Computed values

Hf$_{3}$Au$_{2}$Ga$_{4}$ intermetallic (C2/m) by r2SCAN meta-GGA => states at Fermi level with spin-orbit coupling 0.41 per eV per atom
La$_{3}$Cu$_{2}$Ag$_{4}$ intermetallic (C2/m) by r2SCAN meta-GGA => resistivity times mean free path along worst axis 19.7 ×10⁻¹⁶ Ω m²
barium calcium cadmium bromide BaCa$_{2}$CdBr$_{8}$ (P2/m) by r2SCAN+SOC => valence spin splitting 0.00 meV, valence spin splitting coefficient α 0.00 eV Å, conduction spin splitting 0.00 meV, conduction spin splitting coefficient α 0.00 eV Å
Sr$_{2}$Zn$_{2}$In$_{3}$ intermetallic (Cmcm) by r2SCAN meta-GGA => unscreened plasma energy of free electrons 3.28 eV, least unscreened plasma energy over polarisations 2.70 eV, lowest plasmon 10.81 eV, plasmonic quality −ε1/ε2 at 633 nm 0.11, sunlight absorbed by an opaque piece 40 %, daylight through a 10 nm film 20 %
La1 Mn1 O6 Sb1 Sr1 (Pc), 121Sb Mössbauer spectrum by r2SCAN meta-GGA => isomer shift against InSb (Sb) 7.60 mm/s, quadrupole coupling (Sb) -0.46 mm/s, field gradient Vzz (Sb) 1.04 ×10²¹ V/m², field gradient's asymmetry (Sb) 0.90
Ba3 Ge1 O4 (Pmn2$_{1}$) by r2SCAN meta-GGA => electron mass (along a) 0.77 m_e, electron mass (along b) 2.0 m_e, electron mass (along c) 2.0 m_e
Sc$_{3}$Co intermetallic (Pnma) by r2SCAN meta-GGA => formation energy -0.13 eV/atom
In1 O6 Sb1 V1 (C2/c) by r2SCAN+U => nearest neighbours (V–O) 1.88 Å, nearest neighbours (Sb–O) 1.96 Å, nearest neighbours (In–O) 2.16 Å
VWMoCr intermetallic (F$\bar{4}$3m) by r2SCAN meta-GGA => volume 14.2 Å³/atom
rubidium silver hafnium telluride Rb$_{2}$Ag$_{2}$HfTe$_{4}$ (C222) by r2SCAN+rVV10 => electrons per atom (filled shells, Rb 4p) 6.0, band centre from the valence band top (filled shells, Rb 4p) -11.52 eV, electrons per atom (filled shells, Ag 4d) 9.9, band centre from the valence band top (filled shells, Ag 4d) -4.08 eV, electrons per atom (filled shells, Hf 5d) 3.0, electrons per atom (filled shells, Te 5s) 1.8
Ca$_{3}$Rh$_{2}$Cu intermetallic (P4/mmm) by r2SCAN meta-GGA => mean Bader basin volume (Rh) 27.9 Å³, mean Bader basin volume (Cu) 26.6 Å³, mean Bader basin volume (Ca) 13.3 Å³
calcium titanium tantalum nitride Ca$_{3}$TiTa$_{3}$N$_{8}$ (R$\bar{3}$m) by r2SCAN meta-GGA => field gradient's asymmetry (Ta) 0.61, quadrupole coupling size (Ta) 871 MHz, highest NQR line (Ta) 179 MHz
silver bismuth fluoride Ag$_{5}$BiF$_{8}$ (I$\bar{4}$) by r2SCAN meta-GGA => r2SCAN gap without the coupling 2.10 eV
titanium copper germanide TiCuGe (Pnma) by r2SCAN meta-GGA => mean interband ε2 from 800 to 2500 nm 28
EuGe2I6 (C2/m) by r2SCAN+rVV10 => field gradient Vzz (Eu) -3.72 ×10²¹ V/m², field gradient's asymmetry (Eu) 0.60, quadrupole coupling size (Eu) 81.3 MHz, highest NQR line (Eu) 23.0 MHz, field gradient Vzz (Ge) -0.67 ×10²¹ V/m², field gradient's asymmetry (Ge) 0.48
LaAgP4O12 (P21/c) by r2SCAN meta-GGA => bulk over shear modulus 1.70, longitudinal sound speed 4.82 km/s, transverse sound speed 2.77 km/s, mean sound speed 3.07 km/s, Debye temperature 384 K, minimum lattice thermal conductivity 1.0 W/(m K)